First-principles data

compound	system	theory	remark	vertical photoionization energy (electron release from charge -5) [eV]
m-HfO2	Au atom occupying a Hf lattice site (Au_Hf), M_tot = 1 μ_B at q = -4, M_tot = 0 μ_B at q = -5	r²SCAN	it has rearranged away from the named sites; one charge is never the lowest (negative U); an unsure charge correction; such energies were too low in their lab check	2.29